With BEEF-vdW on rescaled rev-vdW-DF2 geometries, we obtain for Mo in place of one Si atom 4.5 Å below the Mo/Si-terminated tetragonal MoSi2(110) surface (remark: the same calculation in rev-vdW-DF2 missed its lab check on pure metals) a formation energy of substitutional Mo on the Si site (referenced to the elemental solids) of 3.07 eV.

Calculations on Pt_Nb substitutional defect in amorphous NbN (averaged over sites) with PBEsol on r2SCAN geometries (remark: not checked against measurements; a learned potential made the glass) yield a site-substitution energy against elemental bulk Pt and Nb of 2.48 eV.

With r²SCAN, we obtain for Sn_Ni substitutional defect in amorphous Ni50Zr50 (averaged over sites) (remark: not checked against measurements; a learned potential made the glass; only 2 sites gave a value) a site-substitution energy against elemental bulk Sn and Ni of 0.34 eV.

With BEEF-vdW on rescaled rev-vdW-DF2 geometries, we obtain for a single Zr-for-Ir substitution 0.8 Å under the terminating Si plane of IrSi(011) (shortest axis b, longest axis c) (remark: the same calculation in rev-vdW-DF2 missed its lab check on pure metals) a formation energy of substitutional Zr on the Ir site (referenced to the elemental solids) of 0.27 eV.